First-principles data

formula, symmetry, case, method, remark, result
ZnCs₂O₂, #139, -, DFT (r2SCAN), -, volume 27 Å³/atom
ScNaSe₂, #166, -, DFT (r2SCAN), -, energy of formation -1.8 eV/atom
Cu film deposited at 3.5 ML/s on the Rh(100) substrate held at 400 K, -, -, VASP (PBE), -, terrace barrier 0.561 eV; descent barrier 0.402 eV; log10 of the islands per cm² 12.82; seed left bare at 1 ML 8.00 %; atoms swapped into the seed 0.0 %
"HfO2: monoclinic HfO2 with 2 Ta added, and 2 Hf and 1 O removed, in charge state +2, structure de2a83", -, -, our DFT code (PBEsol), -, energy from the start -0.48 eV
calcite-type aluminum orthoborate, #167, "gap: HSE06, wavelength: 193, thickness: 500", r2SCAN with independent particles and HSE06's gap, -, spread of the onset of absorption between polarisations 0.11 eV; absorption coefficient at 193 nm 0.00 per μm; electronic permittivity by independent particles 2.92; Abbe number 92.9
TlAuY, #216, (100) slab, DFT (r2SCAN), -, surface energy 1.0 J/m2
Ir₄LuB₄, #86, -, DFT (r2SCAN), -, volume 12 Å³/atom
"SnSe, doped with 10^18.56 cm⁻³ Na, grown at 300 °C with anion share 1", -, -, HSE (33% exact exchange) defect energies in mass action, "in holes, at the solubility limit", log10 of the doping limit per cm³ 18.76